Relaxed structures from a DFT study of an adlayer of atomic F on Al-terminated Ni2Al3(10-11)

They can include metastable forms and reference structures, such as a clean host or a free molecule. Learned potentials proposed many of the starting structures, and made any amorphous part.

A slab (Al60F21Ni30), relaxed in rev-vdW-DF2 with the first 50 atoms held:
111
Lattice="11.7163 0 0 -5.5533 10.3166 0 0 0 25" pbc="T T F"
Al 5.361 1.13 6
Al 1.908 3.193 6
Al -1.546 5.256 6
Al 6.716 7.32 6
Al 3.262 9.383 6
Al 2.685 0.572 6.107
Al 8.154 1.882 6.054
Al -0.769 2.635 6.107
Al 4.7 3.946 6.054
Al 7.493 4.698 6.107
Al 1.246 6.009 6.054
Al 4.039 6.762 6.107
Al -2.208 8.072 6.054
Al 0.585 8.825 6.107
Al 6.055 10.136 6.054
Ni 9.837 0.777 7.418
Ni 6.383 2.841 7.418
Ni 2.929 4.904 7.418
Ni -0.524 6.967 7.418
Ni -3.978 9.031 7.418
Ni 7.162 0.221 7.528
Ni 3.708 2.284 7.528
Ni 0.254 4.348 7.528
Ni -3.2 6.411 7.528
Ni 5.063 8.474 7.528
Al 2.598 0.427 8.839
Al -0.856 2.49 8.839
Al 7.407 4.553 8.839
Al 3.953 6.617 8.839
Al 0.499 8.68 8.839
Al 5.391 1.179 8.892
Al 8.184 1.932 8.946
Al 1.937 3.243 8.892
Al 4.73 3.995 8.946
Al -1.517 5.306 8.892
Al 1.276 6.059 8.946
Al 6.746 7.369 8.892
Al -2.178 8.122 8.946
Al 3.292 9.433 8.892
Al 6.085 10.185 8.946
Ni 7.074 0.074 10.257
Ni 3.62 2.138 10.257
Ni 0.166 4.201 10.257
Ni -3.287 6.264 10.257
Ni 4.975 8.328 10.257
Ni 0.945 1.582 10.366
Ni 9.207 3.645 10.366
Ni 5.753 5.708 10.366
Ni 2.299 7.771 10.366
Ni -1.155 9.835 10.366
Al 8.09 1.791 11.645
Al 6.019 10.023 11.596
Al 5.446 1.246 11.693
Al -0.827 2.531 11.656
Al 4.582 3.835 11.739
Al 7.414 4.551 11.735
Al 3.903 6.647 11.723
Al -2.328 7.988 11.687
Al 3.342 9.49 11.672
Al 2.664 0.494 11.782
Al -1.495 5.355 11.812
Al 1.206 5.901 11.784
Al 6.738 7.438 11.773
Al 0.609 8.793 11.752
Al 1.931 3.267 12.016
Ni 9.876 0.847 13.03
Ni 0.788 1.346 13.025
Ni 5.595 5.597 12.955
Ni -1.201 9.604 13.048
Ni 9.165 3.444 13.09
Ni -0.473 7.153 13.052
Ni -3.95 9.184 13.204
Ni 6.513 2.908 13.26
Ni 2.174 7.643 13.301
Ni 2.994 5.063 13.414
Al 5.171 1.239 14.25
Al 3.225 9.449 14.29
Al -0.748 2.488 14.424
F 8.088 5.957 14.383
Al -1.065 5.3 14.489
Al 4.248 6.773 14.547
Al 7.079 7.4 14.513
Al 5.917 10.033 14.476
Al 8.194 1.771 14.573
F 3.57 1.895 14.769
Al 5.266 4.134 14.796
F 0.162 4.008 14.867
Al 0.263 8.885 14.895
Al 1.883 1.111 15.136
Al 8.096 4.276 15.135
Al -2.462 8.892 15.068
F 4.614 9.161 15.444
F 8.062 0.232 15.539
Al 2.543 3.99 15.476
Al 1.752 6.603 15.537
F 5.763 7.072 15.643
F 5.672 0.285 15.702
F -0.033 6.235 15.677
F 0.505 0.224 16.035
F 10.539 2.126 16.027
F 6.584 4.69 16.013
F -2.158 4.965 15.955
F -3.545 7.785 15.989
F 2.896 0.017 16.146
F 8.078 2.731 16.109
F -1.086 8.403 16.063
F 1.808 2.55 16.243
F 3.444 6.891 16.186
F 4.197 3.834 16.258
F 1.32 8.217 16.268
F 1.861 5.128 16.675

A slab (Al60F21Ni30), relaxed in rev-vdW-DF2 with the first 50 atoms held:
111
Lattice="11.7163 0 0 -5.5533 10.3166 0 0 0 25" pbc="T T F"
Al 5.361 1.13 6
Al 1.908 3.193 6
Al -1.546 5.256 6
Al 6.716 7.32 6
Al 3.262 9.383 6
Al 2.685 0.572 6.107
Al 8.154 1.882 6.054
Al -0.769 2.635 6.107
Al 4.7 3.946 6.054
Al 7.493 4.698 6.107
Al 1.246 6.009 6.054
Al 4.039 6.762 6.107
Al -2.208 8.072 6.054
Al 0.585 8.825 6.107
Al 6.055 10.136 6.054
Ni 9.837 0.777 7.418
Ni 6.383 2.841 7.418
Ni 2.929 4.904 7.418
Ni -0.524 6.967 7.418
Ni -3.978 9.031 7.418
Ni 7.162 0.221 7.528
Ni 3.708 2.284 7.528
Ni 0.254 4.348 7.528
Ni -3.2 6.411 7.528
Ni 5.063 8.474 7.528
Al 2.598 0.427 8.839
Al -0.856 2.49 8.839
Al 7.407 4.553 8.839
Al 3.953 6.617 8.839
Al 0.499 8.68 8.839
Al 5.391 1.179 8.892
Al 8.184 1.932 8.946
Al 1.937 3.243 8.892
Al 4.73 3.995 8.946
Al -1.517 5.306 8.892
Al 1.276 6.059 8.946
Al 6.746 7.369 8.892
Al -2.178 8.122 8.946
Al 3.292 9.433 8.892
Al 6.085 10.185 8.946
Ni 7.074 0.074 10.257
Ni 3.62 2.138 10.257
Ni 0.166 4.201 10.257
Ni -3.287 6.264 10.257
Ni 4.975 8.328 10.257
Ni 0.945 1.582 10.366
Ni 9.207 3.645 10.366
Ni 5.753 5.708 10.366
Ni 2.299 7.771 10.366
Ni -1.155 9.835 10.366
Al 8.119 1.755 11.571
Al -0.828 2.505 11.596
Al 5.464 1.271 11.666
Al 1.957 3.325 11.658
Al 4.641 3.839 11.711
Al 1.144 5.945 11.697
Al -2.242 7.963 11.726
Al 0.543 8.701 11.749
Al 6.044 9.995 11.685
Al 2.648 0.539 11.792
Al 7.4 4.637 11.752
Al 3.985 6.664 11.768
Al 6.784 7.41 11.812
Al -1.485 5.333 11.945
Al 3.293 9.418 11.921
Ni 9.936 0.9 13.014
Ni 9.101 3.423 12.957
Ni 0.778 1.412 13.106
Ni 2.916 4.975 13.115
Ni -1.169 9.743 13.059
Ni 6.532 2.943 13.153
Ni 5.531 5.5 13.211
Ni 2.219 7.557 13.206
Ni -3.78 9.144 13.229
Ni -0.491 7.127 13.312
Al 5.292 1.208 14.247
Al 2.015 3.157 14.228
Al 8.121 1.511 14.275
Al -0.813 2.845 14.267
Al 6.745 7.269 14.475
F 8.288 5.921 14.618
F 5.227 8.785 14.577
Al 1.032 5.908 14.734
Al 0.717 8.77 14.681
F 6.868 0.321 15.041
F 0.444 4.035 15.044
Al 10.78 0.34 15.128
Al 1.813 0.548 15.052
Al 5.535 3.786 15.102
Al 8.259 4.033 15.067
Al 3.758 5.744 15.127
Al 3.427 8.508 15.083
Al -1.99 8.883 15.095
Al -1.622 6.191 15.239
F 2.321 2.222 15.742
F 4.976 2.117 15.78
F -0.913 2.059 15.902
F 8.264 2.318 15.888
F -2.136 4.679 16.136
F 2.206 5.641 16.093
F 4.121 7.2 16.097
F 1.908 8.473 16.085
F -0.425 9.067 16.052
F 3.905 9.958 16.137
F 0.47 0.046 16.176
F 6.89 4.329 16.183
F -0.117 6.153 16.224
F 6.744 7.353 16.153
F -2.345 7.502 16.209
F -2.607 10.155 16.239
F 4.422 4.536 16.291

A slab (Al60F21Ni30), relaxed in rev-vdW-DF2 with the first 50 atoms held:
111
Lattice="11.7163 0 0 -5.5533 10.3166 0 0 0 25" pbc="T T F"
Al 5.361 1.13 6
Al 1.908 3.193 6
Al -1.546 5.256 6
Al 6.716 7.32 6
Al 3.262 9.383 6
Al 2.685 0.572 6.107
Al 8.154 1.882 6.054
Al -0.769 2.635 6.107
Al 4.7 3.946 6.054
Al 7.493 4.698 6.107
Al 1.246 6.009 6.054
Al 4.039 6.762 6.107
Al -2.208 8.072 6.054
Al 0.585 8.825 6.107
Al 6.055 10.136 6.054
Ni 9.837 0.777 7.418
Ni 6.383 2.841 7.418
Ni 2.929 4.904 7.418
Ni -0.524 6.967 7.418
Ni -3.978 9.031 7.418
Ni 7.162 0.221 7.528
Ni 3.708 2.284 7.528
Ni 0.254 4.348 7.528
Ni -3.2 6.411 7.528
Ni 5.063 8.474 7.528
Al 2.598 0.427 8.839
Al -0.856 2.49 8.839
Al 7.407 4.553 8.839
Al 3.953 6.617 8.839
Al 0.499 8.68 8.839
Al 5.391 1.179 8.892
Al 8.184 1.932 8.946
Al 1.937 3.243 8.892
Al 4.73 3.995 8.946
Al -1.517 5.306 8.892
Al 1.276 6.059 8.946
Al 6.746 7.369 8.892
Al -2.178 8.122 8.946
Al 3.292 9.433 8.892
Al 6.085 10.185 8.946
Ni 7.074 0.074 10.257
Ni 3.62 2.138 10.257
Ni 0.166 4.201 10.257
Ni -3.287 6.264 10.257
Ni 4.975 8.328 10.257
Ni 0.945 1.582 10.366
Ni 9.207 3.645 10.366
Ni 5.753 5.708 10.366
Ni 2.299 7.771 10.366
Ni -1.155 9.835 10.366
Al -0.892 2.453 11.612
Al 3.93 6.593 11.645
Al 6.008 10.026 11.609
Al 8.056 1.81 11.681
Al 4.593 3.851 11.745
Al 1.218 5.886 11.729
Al 6.774 7.471 11.704
Al 0.526 8.717 11.733
Al 3.361 9.507 11.66
Al 2.64 0.439 11.766
Al 5.395 1.234 11.831
Al 7.484 4.693 11.777
Al -1.437 5.321 11.802
Al -2.245 7.914 11.756
Al 1.925 3.257 11.988
Ni 0.792 1.348 12.993
Ni 2.271 7.679 13.034
Ni -1.228 9.598 13.05
Ni 9.81 0.861 13.146
Ni 6.507 3.108 13.085
Ni 9.15 3.448 13.128
Ni 5.59 5.635 13.1
Ni 2.974 5.048 13.316
Ni -0.315 7.066 13.277
Ni -3.911 9.154 13.317
Al -0.597 2.644 14.248
Al 2.736 9.62 14.206
Al 6.913 7.153 14.284
Al 5.801 9.934 14.335
Al 4.101 6.961 14.372
Al -1.343 5.372 14.465
F 6.979 0.548 14.58
Al 5.131 0.958 14.552
F 8.325 6.075 14.574
F 3.458 1.676 14.853
F 0.046 4.166 14.949
Al 5.137 4.204 14.93
Al 1.762 1.126 15.123
Al 8.031 4.174 15.102
Al 1.549 6.732 15.089
F 5.025 8.434 15.075
Al -0.529 8.522 15.128
Al 9.034 1.512 15.306
Al 2.296 4.143 15.392
F 5.58 2.468 15.457
Al -3.291 8.803 15.559
F 0.171 0.185 15.956
F -1.196 2.24 15.994
F 6.575 4.723 16.043
F -2.189 4.826 16.044
F 3.273 6.969 15.974
F -0.447 10.172 16.012
F 3.176 10.212 16.044
F 1.679 2.64 16.191
F 8.035 2.647 16.21
F 7.227 7.627 16.169
F 0.831 7.979 16.221
F 3.904 4.156 16.293
F -1.868 8.027 16.291
F 1.464 5.397 16.395
F 2.466 0.009 16.456

A slab (Al60F21Ni30), relaxed in rev-vdW-DF2 with the first 50 atoms held:
111
Lattice="11.7163 0 0 -5.5533 10.3166 0 0 0 25" pbc="T T F"
Al 5.361 1.13 6
Al 1.908 3.193 6
Al -1.546 5.256 6
Al 6.716 7.32 6
Al 3.262 9.383 6
Al 2.685 0.572 6.107
Al 8.154 1.882 6.054
Al -0.769 2.635 6.107
Al 4.7 3.946 6.054
Al 7.493 4.698 6.107
Al 1.246 6.009 6.054
Al 4.039 6.762 6.107
Al -2.208 8.072 6.054
Al 0.585 8.825 6.107
Al 6.055 10.136 6.054
Ni 9.837 0.777 7.418
Ni 6.383 2.841 7.418
Ni 2.929 4.904 7.418
Ni -0.524 6.967 7.418
Ni -3.978 9.031 7.418
Ni 7.162 0.221 7.528
Ni 3.708 2.284 7.528
Ni 0.254 4.348 7.528
Ni -3.2 6.411 7.528
Ni 5.063 8.474 7.528
Al 2.598 0.427 8.839
Al -0.856 2.49 8.839
Al 7.407 4.553 8.839
Al 3.953 6.617 8.839
Al 0.499 8.68 8.839
Al 5.391 1.179 8.892
Al 8.184 1.932 8.946
Al 1.937 3.243 8.892
Al 4.73 3.995 8.946
Al -1.517 5.306 8.892
Al 1.276 6.059 8.946
Al 6.746 7.369 8.892
Al -2.178 8.122 8.946
Al 3.292 9.433 8.892
Al 6.085 10.185 8.946
Ni 7.074 0.074 10.257
Ni 3.62 2.138 10.257
Ni 0.166 4.201 10.257
Ni -3.287 6.264 10.257
Ni 4.975 8.328 10.257
Ni 0.945 1.582 10.366
Ni 9.207 3.645 10.366
Ni 5.753 5.708 10.366
Ni 2.299 7.771 10.366
Ni -1.155 9.835 10.366
Al 8.069 1.826 11.641
Al -0.846 2.533 11.647
Al 5.997 10.012 11.614
Al 4.581 3.812 11.719
Al 1.228 5.913 11.702
Al 3.982 6.613 11.674
Al -2.272 7.953 11.746
Al 3.343 9.525 11.655
Al 2.623 0.457 11.769
Al 5.415 1.202 11.824
Al 7.44 4.612 11.751
Al -1.457 5.391 11.761
Al 6.737 7.398 11.805
Al 0.54 8.76 11.77
Al 1.921 3.259 11.963
Ni 9.859 0.887 13.042
Ni 0.754 1.36 13.014
Ni 2.349 7.692 13.046
Ni 9.165 3.531 13.101
Ni 5.603 5.465 13.063
Ni -1.288 9.608 13.109
Ni 6.479 2.952 13.205
Ni 2.934 5.071 13.237
Ni -4.003 9.15 13.223
Ni -0.244 7.105 13.268
Al 3.218 9.449 14.276
Al -0.784 2.522 14.429
Al -1.124 5.341 14.405
Al 5.173 1.282 14.518
Al 8.147 1.78 14.487
Al 4.143 6.701 14.484
Al 6.908 7.315 14.512
Al 5.895 10.076 14.501
F 3.48 1.968 14.591
F 8.177 6.074 14.641
F 0.157 4.079 14.767
Al -0.179 8.741 15.031
Al 1.842 1.271 15.124
Al 5.384 4.062 15.112
Al 1.544 6.749 15.082
Al 8.24 4.312 15.229
Al -2.813 8.943 15.228
F 7.867 0.203 15.412
Al 2.336 4.215 15.352
F 4.581 9.236 15.479
F 5.557 6.988 15.645
F 5.48 0.05 15.828
F 0.49 0.321 16.037
F 5.415 2.455 15.966
F -1.974 4.995 16.027
F 3.183 6.977 15.988
F -1.053 2.278 16.082
F 8.176 2.696 16.066
F -3.991 7.972 16.138
F 2.847 0.167 16.165
F 1.829 2.728 16.209
F 3.943 4.371 16.227
F 6.738 4.704 16.176
F 1.009 8.082 16.203
F -1.496 8.211 16.179
F 1.387 5.395 16.341

A slab (Al60F23Ni30), relaxed in rev-vdW-DF2 with the first 50 atoms held:
113
Lattice="11.7163 0 0 -5.5533 10.3166 0 0 0 25" pbc="T T F"
Al 5.361 1.13 6
Al 1.908 3.193 6
Al -1.546 5.256 6
Al 6.716 7.32 6
Al 3.262 9.383 6
Al 2.685 0.572 6.107
Al 8.154 1.882 6.054
Al -0.769 2.635 6.107
Al 4.7 3.946 6.054
Al 7.493 4.698 6.107
Al 1.246 6.009 6.054
Al 4.039 6.762 6.107
Al -2.208 8.072 6.054
Al 0.585 8.825 6.107
Al 6.055 10.136 6.054
Ni 9.837 0.777 7.418
Ni 6.383 2.841 7.418
Ni 2.929 4.904 7.418
Ni -0.524 6.967 7.418
Ni -3.978 9.031 7.418
Ni 7.162 0.221 7.528
Ni 3.708 2.284 7.528
Ni 0.254 4.348 7.528
Ni -3.2 6.411 7.528
Ni 5.063 8.474 7.528
Al 2.598 0.427 8.839
Al -0.856 2.49 8.839
Al 7.407 4.553 8.839
Al 3.953 6.617 8.839
Al 0.499 8.68 8.839
Al 5.391 1.179 8.892
Al 8.184 1.932 8.946
Al 1.937 3.243 8.892
Al 4.73 3.995 8.946
Al -1.517 5.306 8.892
Al 1.276 6.059 8.946
Al 6.746 7.369 8.892
Al -2.178 8.122 8.946
Al 3.292 9.433 8.892
Al 6.085 10.185 8.946
Ni 7.074 0.074 10.257
Ni 3.62 2.138 10.257
Ni 0.166 4.201 10.257
Ni -3.287 6.264 10.257
Ni 4.975 8.328 10.257
Ni 0.945 1.582 10.366
Ni 9.207 3.645 10.366
Ni 5.753 5.708 10.366
Ni 2.299 7.771 10.366
Ni -1.155 9.835 10.366
Al -0.852 2.488 11.613
Al 6.02 10.011 11.57
Al 8.091 1.794 11.651
Al 4.572 3.855 11.734
Al 7.486 4.672 11.744
Al -2.327 7.964 11.676
Al 0.584 8.782 11.738
Al 3.345 9.488 11.679
Al 2.674 0.45 11.752
Al 5.406 1.253 11.776
Al -1.469 5.321 11.801
Al 1.215 5.892 11.773
Al 3.903 6.657 11.762
Al 6.717 7.424 11.802
Al 1.937 3.268 12.011
Ni 9.887 0.839 13.048
Ni 0.833 1.323 12.957
Ni 6.522 3.106 13.049
Ni 5.584 5.581 13.029
Ni -0.492 7.122 13.034
Ni 9.176 3.393 13.141
Ni -1.214 9.547 13.109
Ni -3.925 9.141 13.203
Ni 2.088 7.636 13.303
Ni 2.987 5.095 13.475
F 7.193 0.836 14.338
Al -0.58 2.492 14.281
Al 2.968 9.544 14.278
Al 5.89 9.954 14.322
Al 5.234 1.03 14.449
Al -1.146 5.202 14.464
F 8.196 5.965 14.457
Al 7.052 7.31 14.524
Al 4.265 6.869 14.597
F 3.531 1.773 14.688
Al 5.186 4.148 14.926
F 0.163 3.971 14.971
Al 0.145 8.674 15.016
F 4.634 8.743 14.991
Al 1.867 1.049 15.067
Al 8.849 1.614 15.127
Al 8.06 4.213 15.098
Al -2.564 8.85 15.136
F 5.652 2.451 15.453
Al 2.432 3.981 15.502
F -0.085 6.223 15.525
Al 1.76 6.544 15.518
F 5.79 6.902 15.716
F 0.351 0.162 15.924
F 10.443 2.108 15.93
F 0.044 10.296 15.897
F 8.636 0.026 15.986
F 6.598 4.654 16.029
F -2.159 4.843 15.97
F -3.693 7.805 16.049
F -1.254 8.218 16.131
F 1.781 2.474 16.221
F 8.053 2.721 16.229
F 3.417 6.884 16.207
F -2.764 10.3 16.195
F 4.035 4.016 16.355
F 1.221 8.05 16.372
F 1.732 5.125 16.701

A slab (Al60F23Ni30), relaxed in rev-vdW-DF2 with the first 50 atoms held:
113
Lattice="11.7163 0 0 -5.5533 10.3166 0 0 0 25" pbc="T T F"
Al 5.361 1.13 6
Al 1.908 3.193 6
Al -1.546 5.256 6
Al 6.716 7.32 6
Al 3.262 9.383 6
Al 2.685 0.572 6.107
Al 8.154 1.882 6.054
Al -0.769 2.635 6.107
Al 4.7 3.946 6.054
Al 7.493 4.698 6.107
Al 1.246 6.009 6.054
Al 4.039 6.762 6.107
Al -2.208 8.072 6.054
Al 0.585 8.825 6.107
Al 6.055 10.136 6.054
Ni 9.837 0.777 7.418
Ni 6.383 2.841 7.418
Ni 2.929 4.904 7.418
Ni -0.524 6.967 7.418
Ni -3.978 9.031 7.418
Ni 7.162 0.221 7.528
Ni 3.708 2.284 7.528
Ni 0.254 4.348 7.528
Ni -3.2 6.411 7.528
Ni 5.063 8.474 7.528
Al 2.598 0.427 8.839
Al -0.856 2.49 8.839
Al 7.407 4.553 8.839
Al 3.953 6.617 8.839
Al 0.499 8.68 8.839
Al 5.391 1.179 8.892
Al 8.184 1.932 8.946
Al 1.937 3.243 8.892
Al 4.73 3.995 8.946
Al -1.517 5.306 8.892
Al 1.276 6.059 8.946
Al 6.746 7.369 8.892
Al -2.178 8.122 8.946
Al 3.292 9.433 8.892
Al 6.085 10.185 8.946
Ni 7.074 0.074 10.257
Ni 3.62 2.138 10.257
Ni 0.166 4.201 10.257
Ni -3.287 6.264 10.257
Ni 4.975 8.328 10.257
Ni 0.945 1.582 10.366
Ni 9.207 3.645 10.366
Ni 5.753 5.708 10.366
Ni 2.299 7.771 10.366
Ni -1.155 9.835 10.366
Al 8.068 1.804 11.636
Al -0.851 2.506 11.607
Al 5.957 10.059 11.579
Al 4.648 3.819 11.699
Al 7.478 4.644 11.701
Al -1.47 5.355 11.714
Al 3.898 6.609 11.716
Al -2.336 7.995 11.722
Al 2.667 0.464 11.783
Al 5.398 1.203 11.839
Al 1.202 5.869 11.755
Al 6.721 7.48 11.782
Al 0.564 8.752 11.759
Al 3.298 9.425 11.846
Al 1.961 3.26 11.975
Ni 0.803 1.363 12.992
Ni 6.583 3.095 13.029
Ni 5.603 5.62 12.978
Ni -0.5 7.094 13.046
Ni 9.824 0.921 13.059
Ni 9.199 3.43 13.14
Ni 2.171 7.536 13.191
Ni -1.223 9.59 13.172
Ni -3.985 9.226 13.263
Ni 3.139 4.926 13.496
Al -0.435 2.787 14.232
Al -1.362 5.405 14.333
F 8.048 5.99 14.279
Al 5.699 9.95 14.295
F 7.04 0.64 14.443
Al 4.246 6.959 14.52
Al 7.082 7.443 14.584
Al 2.681 9.556 14.565
Al 5.182 0.835 14.726
F 3.363 1.834 14.88
F 5.706 2.565 14.929
Al 5.152 4.302 14.889
F 0.08 4.406 14.935
Al 8.043 4.273 15.046
Al 0.172 8.072 15.025
F 4.433 8.781 15.076
Al 1.661 0.873 15.157
Al 9.067 1.766 15.153
Al -2.416 8.877 15.175
Al 1.919 5.928 15.275
Al 2.707 3.482 15.531
F 5.778 7.022 15.707
F 1.507 8.941 15.847
F 0.127 0.097 15.938
F -1.106 2.381 15.897
F -2.243 5.095 15.919
F 6.58 4.709 15.972
F -3.518 7.698 16.011
F 8.814 0.3 16.083
F 0.579 6.661 16.145
F 3.312 6.774 16.102
F 8.099 2.827 16.183
F 1.567 2.302 16.286
F -1.115 8.343 16.267
F -2.941 10.195 16.29
F 5.194 0.546 16.382
F 4.244 3.781 16.411
F 1.939 4.692 16.619

A slab (Al60F23Ni30), relaxed in rev-vdW-DF2 with the first 50 atoms held:
113
Lattice="11.7163 0 0 -5.5533 10.3166 0 0 0 25" pbc="T T F"
Al 5.361 1.13 6
Al 1.908 3.193 6
Al -1.546 5.256 6
Al 6.716 7.32 6
Al 3.262 9.383 6
Al 2.685 0.572 6.107
Al 8.154 1.882 6.054
Al -0.769 2.635 6.107
Al 4.7 3.946 6.054
Al 7.493 4.698 6.107
Al 1.246 6.009 6.054
Al 4.039 6.762 6.107
Al -2.208 8.072 6.054
Al 0.585 8.825 6.107
Al 6.055 10.136 6.054
Ni 9.837 0.777 7.418
Ni 6.383 2.841 7.418
Ni 2.929 4.904 7.418
Ni -0.524 6.967 7.418
Ni -3.978 9.031 7.418
Ni 7.162 0.221 7.528
Ni 3.708 2.284 7.528
Ni 0.254 4.348 7.528
Ni -3.2 6.411 7.528
Ni 5.063 8.474 7.528
Al 2.598 0.427 8.839
Al -0.856 2.49 8.839
Al 7.407 4.553 8.839
Al 3.953 6.617 8.839
Al 0.499 8.68 8.839
Al 5.391 1.179 8.892
Al 8.184 1.932 8.946
Al 1.937 3.243 8.892
Al 4.73 3.995 8.946
Al -1.517 5.306 8.892
Al 1.276 6.059 8.946
Al 6.746 7.369 8.892
Al -2.178 8.122 8.946
Al 3.292 9.433 8.892
Al 6.085 10.185 8.946
Ni 7.074 0.074 10.257
Ni 3.62 2.138 10.257
Ni 0.166 4.201 10.257
Ni -3.287 6.264 10.257
Ni 4.975 8.328 10.257
Ni 0.945 1.582 10.366
Ni 9.207 3.645 10.366
Ni 5.753 5.708 10.366
Ni 2.299 7.771 10.366
Ni -1.155 9.835 10.366
Al -0.852 2.487 11.613
Al 6.021 10.01 11.57
Al 8.091 1.794 11.651
Al 4.572 3.856 11.734
Al 7.486 4.673 11.745
Al -2.324 7.963 11.677
Al 0.582 8.781 11.737
Al 3.344 9.488 11.68
Al 2.674 0.45 11.753
Al 5.407 1.253 11.776
Al -1.469 5.321 11.802
Al 1.216 5.891 11.772
Al 3.903 6.657 11.762
Al 6.718 7.423 11.802
Al 1.937 3.268 12.011
Ni 9.887 0.839 13.049
Ni 0.834 1.322 12.957
Ni 6.521 3.106 13.05
Ni 5.584 5.582 13.029
Ni -0.488 7.12 13.034
Ni 9.176 3.393 13.143
Ni -1.213 9.548 13.11
Ni -3.924 9.14 13.203
Ni 2.089 7.638 13.301
Ni 2.986 5.094 13.474
F 7.193 0.837 14.34
Al -0.58 2.49 14.282
Al 2.971 9.543 14.279
Al 5.891 9.953 14.322
Al 5.235 1.031 14.45
Al -1.148 5.198 14.466
F 8.201 5.964 14.458
Al 7.052 7.306 14.523
Al 4.265 6.869 14.597
F 3.531 1.772 14.688
Al 5.186 4.151 14.926
F 0.162 3.969 14.974
Al 0.142 8.678 15.018
F 4.636 8.744 14.992
Al 1.869 1.049 15.067
Al 8.849 1.612 15.13
Al 8.059 4.212 15.1
Al -2.567 8.85 15.139
F 5.652 2.454 15.453
Al 2.432 3.982 15.504
F -0.088 6.223 15.522
Al 1.758 6.545 15.514
F 5.788 6.903 15.716
F 0.352 0.163 15.924
F 10.442 2.107 15.932
F 0.043 10.299 15.9
F 8.636 0.022 15.987
F 6.598 4.656 16.029
F -2.159 4.839 15.973
F -3.695 7.804 16.05
F -1.255 8.218 16.131
F 1.782 2.474 16.221
F 8.052 2.721 16.231
F 3.414 6.884 16.205
F -2.765 10.3 16.196
F 4.035 4.019 16.355
F 1.219 8.05 16.369
F 1.73 5.127 16.7

A slab (Al60F23Ni30), relaxed in rev-vdW-DF2 with the first 50 atoms held:
113
Lattice="11.7163 0 0 -5.5533 10.3166 0 0 0 25" pbc="T T F"
Al 5.361 1.13 6
Al 1.908 3.193 6
Al -1.546 5.256 6
Al 6.716 7.32 6
Al 3.262 9.383 6
Al 2.685 0.572 6.107
Al 8.154 1.882 6.054
Al -0.769 2.635 6.107
Al 4.7 3.946 6.054
Al 7.493 4.698 6.107
Al 1.246 6.009 6.054
Al 4.039 6.762 6.107
Al -2.208 8.072 6.054
Al 0.585 8.825 6.107
Al 6.055 10.136 6.054
Ni 9.837 0.777 7.418
Ni 6.383 2.841 7.418
Ni 2.929 4.904 7.418
Ni -0.524 6.967 7.418
Ni -3.978 9.031 7.418
Ni 7.162 0.221 7.528
Ni 3.708 2.284 7.528
Ni 0.254 4.348 7.528
Ni -3.2 6.411 7.528
Ni 5.063 8.474 7.528
Al 2.598 0.427 8.839
Al -0.856 2.49 8.839
Al 7.407 4.553 8.839
Al 3.953 6.617 8.839
Al 0.499 8.68 8.839
Al 5.391 1.179 8.892
Al 8.184 1.932 8.946
Al 1.937 3.243 8.892
Al 4.73 3.995 8.946
Al -1.517 5.306 8.892
Al 1.276 6.059 8.946
Al 6.746 7.369 8.892
Al -2.178 8.122 8.946
Al 3.292 9.433 8.892
Al 6.085 10.185 8.946
Ni 7.074 0.074 10.257
Ni 3.62 2.138 10.257
Ni 0.166 4.201 10.257
Ni -3.287 6.264 10.257
Ni 4.975 8.328 10.257
Ni 0.945 1.582 10.366
Ni 9.207 3.645 10.366
Ni 5.753 5.708 10.366
Ni 2.299 7.771 10.366
Ni -1.155 9.835 10.366
Al -0.852 2.488 11.614
Al 6.021 10.011 11.571
Al 8.091 1.794 11.65
Al 4.573 3.855 11.735
Al 7.487 4.674 11.745
Al -2.325 7.963 11.676
Al 0.583 8.783 11.739
Al 3.345 9.488 11.679
Al 2.673 0.45 11.752
Al 5.406 1.252 11.777
Al -1.469 5.321 11.802
Al 1.215 5.891 11.773
Al 3.903 6.656 11.761
Al 6.718 7.424 11.802
Al 1.937 3.267 12.011
Ni 9.886 0.838 13.049
Ni 0.833 1.322 12.958
Ni 6.523 3.106 13.049
Ni 5.585 5.583 13.03
Ni -0.49 7.121 13.034
Ni 9.175 3.393 13.143
Ni -1.215 9.547 13.11
Ni -3.924 9.14 13.204
Ni 2.089 7.636 13.301
Ni 2.988 5.094 13.474
F 7.19 0.839 14.342
Al -0.582 2.49 14.283
Al 2.971 9.541 14.278
Al 5.891 9.954 14.322
Al 5.232 1.03 14.451
Al -1.15 5.199 14.465
F 8.204 5.966 14.463
Al 7.05 7.304 14.523
Al 4.264 6.868 14.597
F 3.53 1.772 14.691
Al 5.186 4.151 14.926
F 0.16 3.969 14.972
Al 0.138 8.676 15.02
F 4.638 8.742 14.991
Al 1.867 1.051 15.068
Al 8.843 1.611 15.128
Al 8.06 4.211 15.1
Al -2.57 8.85 15.142
F 5.651 2.454 15.451
Al 2.433 3.982 15.504
F -0.089 6.223 15.522
Al 1.757 6.545 15.514
F 5.787 6.9 15.717
F 0.35 0.163 15.925
F 10.438 2.105 15.931
F 0.039 10.297 15.902
F 8.636 0.021 15.986
F 6.599 4.654 16.03
F -2.158 4.836 15.975
F -3.701 7.805 16.053
F -1.259 8.218 16.135
F 1.78 2.476 16.223
F 8.05 2.719 16.232
F 3.413 6.885 16.206
F -2.767 10.301 16.198
F 4.035 4.019 16.356
F 1.218 8.05 16.37
F 1.729 5.127 16.7
